Computed values

non-crystalline In-Ga oxide of metal composition In:Ga = 2:1, O atom (bonded to 2 In and 1 Ga at 1.85 to 2.23 Å), pristine structure from quench run 5 by LAK on r²SCAN geometries (remark: such values missed their lab check; a learned potential made the glass) => ¹⁷O quadrupolar coupling constant C_Q 3.18 MHz
amorphous In-Ga oxide (In:Ga = 1:5), O atom (bonded to 3 Ga; 3.66 Å from the defect) at interstitial H (charge -1; as a hydroxyl; nearest metals Ga at 2.4 Å, In at 2.6 Å, Ga at 2.7 Å, Ga at 2.9 Å and Ga at 2.9 Å) by r²SCAN (remark: such values missed their lab check; a learned potential made the glass; metals trap two of the electrons, and in HSE06 such forms are almost never as stable as charge +1) => ¹⁷O quadrupolar coupling constant C_Q 4.47 MHz, η (EFG) 0.41
non-crystalline In-Zn oxide of metal composition In:Zn = 1:2, O atom (bonded to 3 In and 1 Zn; 3.41 Å from the defect) at an O vacancy holding one H (charge +1; as H on metal; the missing O was bonded to 4 Zn; nearest metals Zn at 1.9 Å, Zn at 1.9 Å, Zn at 2.0 Å, Zn at 2.5 Å and Zn at 3.5 Å) by r²SCAN (remark: such values missed their lab check; a learned potential made the glass; the sign means little, as η is near 1) => ¹⁷O quadrupolar coupling constant C_Q -1.74 MHz, η (EFG) 0.91